First-principles data

When the Mössbauer hyperfine parameters of 193Ir in CrFe2Ir (space group I-4m2) is calculated with r²SCAN, the nuclear quadrupole splitting of Ir is 0.90 mm/s, the electric field gradient V_zz at Ir is 5.81 ×10²¹ V/m² and the EFG asymmetry (Ir) is 0.00.
When Rb2NaCrH6 (space group Fm-3m) is calculated with r²SCAN + spin-orbit coupling, the magnetocrystalline anisotropy constant is -0.0093 MJ/m³ and the magnetocrystalline energy is -0.0085 meV per magnetic atom.
We ran r²SCAN with HSE06 band edges on N substituting for O in Ca2Hf7O16 (space group R-3) (6c site (0, 0, 0.43), most favorable growth conditions for this defect) and found that its formation energy (E_F = E_g/2) is 1.23 eV.
When Ba3PaO6 (space group R-3) is calculated with HSE06, the max abs(m) in O atomic spheres is 0.26 Bohr magnetons.
We ran r²SCAN on alpha-sodium manganese dioxide (space group C2/m) and found that its mean-field estimate of the ordering temperature is 214 K, its Curie-Weiss temperature θ_CW is -293 K, its energy width of the spin-wave spectrum is 33 meV and its spin-wave velocity along the fastest direction is 13 km/s.
We ran r²SCAN+rVV10 on CoOs(NH3)6(SCN)6 (space group P-1) and found that its electric field gradient V_zz at Os is 26.1 ×10²¹ V/m² and its EFG asymmetry (Os) is 0.71.
We ran r²SCAN on Ca8Pt2In (space group C2/m) and found that its electric field gradient V_zz at Pt is -4.63 ×10²¹ V/m² and its EFG asymmetry (Pt) is 0.78.
When Cs3IrCl7 (space group P4/mbm) is calculated with r²SCAN+rVV10, the absolute value of the spin moment μ_S at the Ir site (SOC included) is 0.13 Bohr magnetons.